Compound & Symmetry & System & Method & Result \\
\hline
ZrVSe4 & Pc & -1.2% biaxial strain in the (001) plane & GGA-PBEsol & net magnetic moment μ 0.17 Bohr magnetons per atom \\
NaLiSe2 & P63/mmc & - & HSE06@PBE & calculated bandgap energy 1.24 eV \\